Within LAK on r²SCAN geometries, a Zn atom (bonded to 4 O; 2.45 Å from the defect) at interstitial H (charge -1; as a hydroxyl; nearest metals Ga at 2.3 Å, Ga at 2.3 Å, Zn at 2.4 Å, Zn at 2.5 Å and In at 3.2 Å) in a-InGaZnO₄ (cooling rate 270 K/ps) (remark: such values missed their lab check; a learned potential made the glass; metals trap two of the electrons, and in HSE06 such forms are almost never as stable as charge +1; includes a lasting rearrangement of the glass) is found to have a ⁶⁷Zn quadrupolar coupling constant C_Q of 43.1 MHz.